Calculations on InAl4P4As [I-4, no. 82] with PBEsol yield an atomic volume of 21.8 Å^3/atom.
With PBEsol, we obtain for Cs2VBr4I2 [I4/mmm, no. 139] (remark: doubtful: the cells may be in different spin or electronic states, so their differences needn't come from the stated change) a net spin moment of 0.11 Bohr magnetons per atom.
Calculations on ordered Sn0.5Ge0.5O [Pc, no. 7] ((010) in-plane biaxial strain of +1%, no out-of-plane cell relaxation) with HSE06 yield a calculated minimum direct energy gap of 2.697 eV and a median optical transition energy of 5.620 eV.
With OFR2, we obtain for TaFe3 [Fm-3m] a net spin moment of 1.26 Bohr magnetons per atom.